DFT results

PBEsol gives ZrGa2 in P6/mmm, No. 191 a density of electronic states g(E) within roughly 0.2 eV on either side of the Fermi level of 0.185 states/eV per atom. vdW-DF-cx predicts that Nb2CP2 in C2/m, No. 12 has a density of electronic states g(E) within roughly 0.2 eV on either side of the Fermi level of 0.330 states/eV per atom.